Simulation summary

monoclinic Ir2Pt2Ni (C2/m) | SOGGA (remark: doubtful: it includes the strain energy of another functional's geometry) | energy of mixing from Ir4Ni and Pt4Ni in the R-3m structure 68.29 meV/atom